Simulation summary

| formula | method | remark | migration barrier of the pair of substitutional P and a vacancy on Rh sites (along [001]) [eV] | migration barrier of the pair of substitutional P and a vacancy on Rh sites (along [1-30]) [eV] | migration barrier of the P interstitial or interstitialcy (along [001]) [eV] | migration barrier of the P interstitial or interstitialcy (along [1-30]) [eV] |
|---|---|---|---|---|---|---|
| GB diffusion of P in the Σ5 (310)[001] symmetric tilt GB of fcc Rh | DFT (r2SCAN) | this method missed its lab check | 1.21 | 1.21 | 1.36 | 1.61 |